Computed values

- Heusler LuNi2Sn [Fm-3m]: DFT (r2SCAN) permittivity at 633 nm (ε1) -6.1, permittivity at 633 nm (ε2) 18
- Zr2GeC MAX phase [#194]: DFT (r2SCAN) permittivity at 633 nm (ε1) 3.4, permittivity at 633 nm (ε2) 21
- Heusler LiRh2Si: DFT (r2SCAN) permittivity at 633 nm (ε1) -0.87, permittivity at 633 nm (ε2) 16
- LaMgPdGe2 [#119]: DFT (r2SCAN) permittivity at 633 nm (ε1) 3.6, permittivity at 633 nm (ε2) 15
- La3Ga2 [#127]: DFT (r2SCAN) permittivity at 633 nm (ε1) -4.7, permittivity at 633 nm (ε2) 15
- HfRhPtZn [F-43m]: DFT (r2SCAN) permittivity at 633 nm (ε1) -2.0, permittivity at 633 nm (ε2) 9.0
- BaSr2Zn2Ge2 [R-3m]: r2SCAN+rVV10 permittivity at 633 nm (ε1) 5.3, permittivity at 633 nm (ε2) 16
- PdPt2Zn4 [#139]: DFT (r2SCAN) permittivity at 633 nm (ε1) -5.7, permittivity at 633 nm (ε2) 11
- LaMg4Ir [Pmma]: DFT (r2SCAN) permittivity at 633 nm (ε1) -9.2, permittivity at 633 nm (ε2) 14
- WGe2 [I4/mmm]: DFT (r2SCAN) permittivity at 633 nm (ε1) 34, permittivity at 633 nm (ε2) 32
- rutile TaO2: DFT (r2SCAN) permittivity at 633 nm (ε1) -1.5, permittivity at 633 nm (ε2) 1.4
- SrNiIr2Ga4 [R-3m]: DFT (r2SCAN) permittivity at 633 nm (ε1) -7.2, permittivity at 633 nm (ε2) 19